Computed values

[RPBE] Cu diffusion along the Σ5 (001) twist grain boundary in fcc Al (remark: the same calculation in r2SCAN missed its lab check; may depend on the cell's width): vacancy-mediated migration barrier of substitutional Cu on Al sites along [310], as an Cu–vacancy pair = 0.46 eV, vacancy-mediated migration barrier of substitutional Cu on Al sites along [-130], as an Cu–vacancy pair = 0.46 eV, energy barrier for Cu interstitial or interstitialcy migration along [-130] = 0.52 eV